Simulation summary

TaNbPd6 (#187) (ε_biax = +2% in the (11-20) plane) was studied in optB88-vdW, where its density of states within about 0.2 eV of the Fermi level equals 0.514 states/eV per atom.
Ba2InP2 (#36) was studied in LDA (remark: doubtful), where its density of states within about 0.2 eV of the Fermi level equals 0.304 states/eV per atom.
Within r2SCAN, Sc4IrAu2Zn (#166) (lattice fixed to that of Sc4IrCu2Zn) is found to have a density of states within about 0.2 eV of the Fermi level of 0.623 states/eV per atom.
Within GFN1-xTB (tight binding), anti-CdI2-type dititanium oxide (applied [0001]–[1-100] shear of +2.25%) is found to have a density of states within about 0.2 eV of the Fermi level of 2.312 states/eV per atom, a mean Fermi velocity of 0.791 10⁵ m/s, an energy relative to the unstrained cell of 1.480 meV/atom and a shear stress of 1.679 GPa.